First-principles data

- corundum (alumina), zirconium-carbon pair (ZrAl–CO), charge 0, spin 1/2, about C1 symmetry, nucleus: O with 4 Al at 1.86 to 1.97 Å, 2.63 Å from the atom with the most spin: HSE06 net p spin on the atom (in its PAW sphere) 0.024 electrons
- ferroelectric orthorhombic hafnium oxide, indium substituting for hafnium (InHf), charge +1, spin 1, about C1 symmetry, nucleus: O with 3 Hf at 2.04 to 2.25 Å, 2.42 Å from the atom with the most spin: HSE06 (remark: a lower, rearranged state exists; the electron may be partly the host's own) net p spin on the atom (in its PAW sphere) 0.180 electrons